DFT results

* tetragonal AlZnAgBaTe4 in I-4: r²SCAN+rVV10 enthalpy of formation -0.80 eV per atom